{"compound": "NH4OsCl6", "space_group": "P-1, No. 2", "method": "r²SCAN+rVV10", "nitrogen electric field gradient (V_zz) [×10²¹ V/m²]": 0.139, "asymmetry parameter of the electric field gradient at N": 0.16, "absolute value of the nuclear quadrupole coupling constant of nitrogen [MHz]": 0.069, "highest N NQR frequency [MHz]": 0.054}
{"compound": "KP3O8", "space_group": "P-3, No. 147", "method": "r²SCAN", "mean atoms-in-molecules (AIM) basin volume for K [Å^3]": 21.0, "mean atoms-in-molecules (AIM) basin volume for P [Å^3]": 2.6, "mean atoms-in-molecules (AIM) basin volume for O [Å^3]": 14.5}
{"compound": "MoSrF7", "space_group": "P2_1, No. 4", "method": "r²SCAN+U", "effective hole mass parallel to b [m0]": 22, "effective hole mass along the ab-plane normal [m0]": 26}
{"compound": "Ga3ZnY3Ge2", "space_group": "P-62m, No. 189", "method": "r²SCAN", "Y 4d partial density of states at the Fermi level per eV per Y atom": 0.55, "Zn 3d partial density of states at the Fermi level per eV per Zn atom": 0.017, "Ga 4s partial density of states at the Fermi level per eV per Ga atom": 0.035, "Ga 4p partial density of states at the Fermi level per eV per Ga atom": 0.17, "Ge 4s partial density of states at the Fermi level per eV per Ge atom": 0.009, "Ge 4p partial density of states at the Fermi level per eV per Ge atom": 0.18}
{"compound": "Ra2SbI", "space_group": "R-3m, No. 166", "method": "r²SCAN+rVV10", "ab-plane hole mass [m0]": 2.2, "hole effective mass along [001] [m0]": 8.7}
{"compound": "ZnK14Ge16", "space_group": "Pmn2_1, No. 31", "method": "r²SCAN", "germanium 4p occupation number per atom": 3.0, "occupied Ge 4p band centre relative to the VBM [eV]": -1.69}
{"compound": "Th2FeS5", "space_group": "C2/c, No. 15", "method": "r²SCAN", "occupied S 3p band centre relative to the VBM [eV]": -3.06}
{"compound": "NpBaNaBr6", "space_group": "P-31c, No. 163", "method": "r²SCAN+U", "average Na Bader charge [e]": 0.88, "average Ba Bader charge [e]": 1.61, "average Np Bader charge [e]": 2.01, "average Br Bader charge [e]": -0.75}
{"compound": "PdZrHf", "space_group": "P4/mmm, No. 123", "method": "r²SCAN", "CIE L*": 82, "CIELAB a*": 0.00, "CIELAB b*": 4, "CIELAB chroma C*": 4}
{"compound": "CsBe2VF8", "space_group": "R-3", "method": "r²SCAN+U", "heat of formation [eV per atom]": -3.37}
{"compound": "K2CsSbF6", "space_group": "R3, No. 146", "method": "r²SCAN", "mean atoms-in-molecules (AIM) basin volume for Cs [Å^3]": 37.0, "mean atoms-in-molecules (AIM) basin volume for K [Å^3]": 20.3, "mean atoms-in-molecules (AIM) basin volume for Sb [Å^3]": 20.6, "mean atoms-in-molecules (AIM) basin volume for F [Å^3]": 17.2}
{"compound": "Cs2PbTe2O6", "space_group": "R-3m, No. 166", "method": "r²SCAN", "E_above_hull [meV atom⁻¹]": 10, "cohesive energy per atom [eV per atom]": 3.77, "D_calc [g/cm³]": 5.59, "formation energy per atom including spin-orbit coupling [eV per atom]": -1.385}
{"compound": "MnPo2O6", "space_group": "P2_1/c, No. 14", "method": "HSE", "largest sphere-integrated Mn moment magnitude [μ_B]": 2.61}
{"compound": "RuMnBiO6", "space_group": "P4_2nm, No. 102", "method": "r²SCAN+U", "ruthenium 4d occupation number per atom": 5.7, "centroid of the occupied Ru 4d PDOS (E_F = 0) [eV]": -4.30, "oxygen 2p occupation number per atom": 4.9, "centroid of the occupied O 2p PDOS (E_F = 0) [eV]": -4.12}
{"compound": "Li5S2Cl", "space_group": "P21/c", "method": "r²SCAN", "sulfur 3p occupation number per atom": 5.4, "occupied S 3p band centre relative to the VBM [eV]": -1.14, "chlorine 3p occupation number per atom": 5.7, "occupied Cl 3p band centre relative to the VBM [eV]": -3.49}
{"compound": "FeMn7Ca3Sr5O24", "space_group": "Cm, No. 8", "method": "r²SCAN+U", "Sr 4d partial density of states at the Fermi level per eV per Sr atom": 0.004, "Ca 3d partial density of states at the Fermi level per eV per Ca atom": 0.004, "Mn 3d partial density of states at the Fermi level per eV per Mn atom": 0.020, "Fe 3d partial density of states at the Fermi level per eV per Fe atom": 0.17, "O 2p partial density of states at the Fermi level per eV per O atom": 0.076}